Simulation summary

clean GaN(10-10), ordered monolayer of the carboxylic acid C13H10O2 (R-COOH → RCOO* + H*, R = biphenyl-4-yl, H* on a surface anion), 3.04 molecules/nm², 1 per cell by BEEF-vdW on rev-vdW-DF2 geometries (remark: this kind of calculation missed its lab check; such changes were mostly too negative) → change in work function on coating (the step in the vacuum level, with no band bending) -1.44 eV
bare α-Al2O3(1-102), ordered monolayer of the phosphonic acid C6H7O3P (R-PO(OH)2 → RPO3H* + H*, R = phenyl, H* on a surface anion), 2.74 molecules per nm², 2 per cell by r2SCAN+rVV10 on rev-vdW-DF2 geometries (remark: this kind of calculation missed its lab check; such changes were mostly too negative; protons moved, so the layer isn't quite the equation's product) → change in work function on coating (the step in the vacuum level, with no band bending) -0.09 eV
clean Al(111), ordered monolayer of the phosphonic acid C4H11O3P (R-PO(OH)2 → RPO3H* + ½ H2, R = butyl), 3.63 molecules/nm², 1 per cell by BEEF-vdW on rev-vdW-DF2 geometries (remark: this kind of calculation missed its lab check; such changes were mostly too negative; a thicker slab binds a little more weakly) → change in work function on coating -1.64 eV
clean AlN(10-10), ordered monolayer of the alcohol C18H38O (R-OH → RO* + H*, R = octadecyl, H* on a surface anion), 4.32 molecules/nm², 2 per cell by r2SCAN+rVV10 on rev-vdW-DF2 geometries (remark: this kind of calculation missed its lab check; such changes were mostly too negative) → change in work function on coating (the step in the vacuum level, with no band bending) -0.16 eV
clean Ir(111), ordered monolayer of the alkyne C20H38 (R-C≡CH → RCC* + ½ H2, R = octadecyl), 5.24 molecules/nm², 1 per cell by rev-vdW-DF2 (remark: this kind of calculation missed its lab check; such changes were mostly too negative) → change in work function on coating -2.63 eV
clean Mo(110), ordered monolayer of the alcohol C8H18O (R-OH → RO* + ½ H2, R = octyl), 3.58 molecules/nm², 1 per cell by optB88-vdW on rev-vdW-DF2 geometries (remark: this kind of calculation missed its lab check; such changes were mostly too negative; noisy by about 0.05 eV) → change in work function on coating -1.65 eV
clean rutile SnO2(110), ordered monolayer of the sulfonic acid C18H38O3S (R-SO3H → RSO3* + H*, R = octadecyl, H* on a surface anion), 2.33 molecules/nm², 1 per cell by BEEF-vdW on rev-vdW-DF2 geometries (remark: this kind of calculation missed its lab check; sensitive to the slab's thickness; such changes were mostly too negative) → change in work function on coating (the step in the vacuum level, with no band bending) -1.14 eV
clean TiN(100), ordered monolayer of the carboxylic acid C19H38O2 (R-COOH → RCOO* + ½ H2, R = octadecyl), 4.48 molecules/nm², 2 per cell by optB88-vdW on rev-vdW-DF2 geometries (remark: this kind of calculation missed its lab check; such changes were mostly too negative; noisy by about 0.05 eV) → change in work function on coating 0.12 eV